Calculated properties

[DFT-PBEsol] hexagonal Ti2NbMoN4 [P-6m2]: energy of formation = -1.31 eV/atom
[DFT (LDA)] ullmannite-type IrBiS: calculated band gap = 0.70 eV
[r2SCAN+rVV10] rhombohedral CGe2Si2 [R3m] (remark: doubtful: it includes the strain energy of another functional's geometry): energy of formation = 0.39 eV/atom
[hybrid DFT (HSE06)] trigonal BaZnAsH [P3m1]: mean electron mass = 0.20 m_e